Calculated properties

An O atom (neighbours Zn at 1.84 Å (which has 4 O), Ga at 1.88 Å (5 O), In at 2.14 Å (6 O); 2.32 Å from the defect) at an O vacancy (charge 0; the missing O was bonded to 1 In, 1 Ga and 2 Zn; nearest metals Ga at 1.6 Å, Zn at 1.9 Å, Zn at 2.5 Å, In at 2.5 Å and Ga at 3.5 Å) in amorphous InGaZnO4 generated with a cooling rate of 3 K/ps (broadened by 1 eV, energy scale aligned to the experimental peak of ZnO) was studied in r²SCAN with half a core hole (remark: not checked against measurements; a learned potential made the glass), where its σ_peak (O K-edge absorption, 1st of 3 peaks) equals 1.00 Mb, its oxygen K-edge photoabsorption cross section at peak 2 of 3 equals 0.76 Mb and its peak absorption cross section σ_peak at the oxygen K edge (3rd peak out of 3) equals 0.81 Mb.